With MACE-MPA-0 (machine-learned potential), we obtain for a neutral vacant Ni site (site 1 of 3) in ZnNi4Y2As3 in P-4m2 (30-atom cell, from the pure elements) a defect formation energy of 0.6 eV.
Calculations on VCuRb2S4 (0 1 0) in Fddd (6.6 Å film) with HSE12s yield an electron affinity of 2.6 eV.